Computed values

1. R-3m Tl2O(0001) on P63/m Ba4Ta2O9(0001): r2SCAN+rVV10 work of separation 0.226 J m-2, d_min (film–substrate) 3.59 Å, interface dipole Δ 0.493 eV
2. P63/mmc Mg(10-10) on P4/mcc TaTe4(100): r2SCAN+rVV10 work of separation 1.18 J m-2, d_min (film–substrate) 2.80 Å, Φ(Mg) − Φ(TaTe4) -1.21 eV
3. Si(111) covered by Sc2Si2O7(110): r2SCAN+rVV10 d_min (film–substrate) 1.71 Å
4. TeO2(100) covered by RbDyS2(11-20): r2SCAN+rVV10 work of separation 0.812 J m-2, d_min (film–substrate) 2.13 Å, interface dipole Δ -0.438 eV
5. Pnma GdAlO3(100) on Fm-3m K2Se(110), fit 3: r2SCAN+rVV10 work of separation 0.982 J m-2, d_min (film–substrate) 2.50 Å, interface dipole Δ 1.83 eV
6. I4/mcm Hf2Ge(211) on R-3m RbDyS2(0001): r2SCAN+rVV10 with HSE06 band edges (remark: this method failed a lab check: a barrier's change between two metals on one substrate; 4f levels left out) n-type SBH 2.86 eV, p-type SBH 0.276 eV
7. SrHfO3/SrZrO3 on BaSn0.5Ti0.5O3(001): a dielectric-dependent hybrid + SOC valence band offset (SrHfO3 relative to SrZrO3) 0.0260 eV, calculated bandgap of SrHfO3 6.41 eV, calculated bandgap of SrZrO3 5.91 eV
8. monolayer WSi2N4 stacked on monolayer ZrS3: r2SCAN+rVV10 with HSE06 band edges conduction band offset (WSi2N4 relative to ZrS3) 1.63 eV
9. monolayer MoxW1−xTe2 (x = 0.5) stacked on monolayer GeH: HSE06 with r2SCAN's spin-orbit shift calculated bandgap of GeH 1.95 eV, calculated bandgap of Mo0.5W0.5Te2 1.29 eV
10. BP(111)B covered by Ni(111): r2SCAN+rVV10 (remark: this method failed a lab check: work of separation) work of separation 3.11 J m-2
11. ML ZrSe3 on a Ti(10-11) electrode: r2SCAN+rVV10 (remark: the sheet didn't stay whole) unrelaxed interfacial cleavage energy 5.43 J m-2, interface distance d 1.76 Å, contact work function 4.18 eV, vacuum level shift on adding the 2D layer 1.23 eV
12. NaBiF4 in #123: r2SCAN meta-GGA incompressibility 67 GPa
13. NaBr(100)/BaF2(110) interface: r2SCAN+rVV10 with HSE06 band edges valence band offset (NaBr relative to BaF2) 3.40 eV, conduction band offset (NaBr relative to BaF2) -0.0977 eV
14. P-4m2 CdZnTe2(100) [zincblende (110)] on R-3 CaPtF6(01-12): r2SCAN+rVV10 work of separation 0.191 J m-2, d_min (film–substrate) 2.09 Å, interface dipole Δ -0.0850 eV
15. K2Te(111) covered by ZnGa2O4(111): r2SCAN+rVV10 work of separation 1.66 J m-2, d_min (film–substrate) 2.49 Å, interface dipole Δ 1.20 eV
16. RbLaS2(10-14) covered by Au(111), lattice match 2: r2SCAN+rVV10 (remark: this method failed a lab check: work of separation) work of separation 0.808 J m-2
17. Cu(100) covered by ZrB12(100), lattice match 3: r2SCAN+rVV10 work of separation 3.60 J m-2, d_min (film–substrate) 2.12 Å, Φ(ZrB12) − Φ(Cu) 0.143 eV
18. hexagonal BN(0001) covered by SrMg2As2(0001): r2SCAN+rVV10 work of separation 0.361 J m-2, d_min (film–substrate) 2.88 Å, interface dipole Δ 0.878 eV
19. AlInP2(112) [zincblende (110)]/CuGaSe2(110) interface, lattice match 2: r2SCAN+rVV10 with HSE06 band edges valence band offset (AlInP2 relative to CuGaSe2) -0.275 eV, conduction band offset (AlInP2 relative to CuGaSe2) 0.548 eV
20. MgB9N(0001) covered by MgF2(101): r2SCAN+rVV10 work of separation 0.806 J m-2, d_min (film–substrate) 1.94 Å, interface dipole Δ 0.0291 eV
21. monolayer GeSe on CoSi2(110): r2SCAN+rVV10 (remark: the sheet didn't stay whole) unrelaxed interfacial cleavage energy 1.88 J m-2, interface distance d 2.47 Å, contact work function 5.06 eV, vacuum level shift on adding the 2D layer -0.266 eV
22. Pb2ZrTiO6(110) [perovskite (100)] covered by tetragonal PbTiO3(100): r2SCAN+rVV10 work of separation 2.43 J m-2, d_min (film–substrate) 2.00 Å, interface dipole Δ 0.297 eV
23. In/Cd2SeTe(110) Schottky junction: r2SCAN with HSE06 band edges (remark: this method failed a lab check: a barrier's change between two contacts on one III–V crystal; this method failed a lab check: a barrier's change between two nitrides or other such compounds on Si or Ge) n-type SBH -0.104 eV, p-type SBH 1.20 eV
24. SnO on MoTeSe: r2SCAN+rVV10 with HSE06 band edges conduction band offset (SnO relative to MoTeSe) 1.90 eV
25. Ba2CaWO6(101) covered by TaN(10-10) [P-62m]: r2SCAN+rVV10 (remark: this method failed a lab check: work of separation) work of separation 2.85 J m-2
26. WSi2/Si(100) Schottky junction, with segregated Sb: r2SCAN meta-GGA interfacial energy 1.73 J m-2
27. I4/mcm Nb5Si3(110) on P6/mmm YSi2(11-20): r2SCAN+rVV10 work of separation 3.31 J m-2, d_min (film–substrate) 2.47 Å, Φ(Nb5Si3) − Φ(YSi2) 0.327 eV
28. P3m1 CuScS2(11-20) on F-43m InP(110): r2SCAN+rVV10 work of separation 0.652 J m-2, d_min (film–substrate) 2.22 Å, interface dipole Δ 0.177 eV
29. TiO2(110) [P42/mnm] covered by GaSb(110): r2SCAN+rVV10 work of separation 0.284 J m-2, d_min (film–substrate) 1.89 Å, interface dipole Δ -0.999 eV
30. Si2N2O(010) covered by hexagonal Co(10-11): r2SCAN+rVV10 (remark: this method failed a lab check: work of separation) work of separation 2.46 J m-2
31. PbS(100) covered by GdSb(100), lattice match 2: r2SCAN+rVV10 (remark: this method failed a lab check: work of separation) work of separation 0.535 J m-2
32. SiGe(110)/InF3(01-12) interface: r2SCAN+rVV10 with HSE06 band edges valence band offset (SiGe relative to InF3) 5.57 eV, conduction band offset (SiGe relative to InF3) 0.137 eV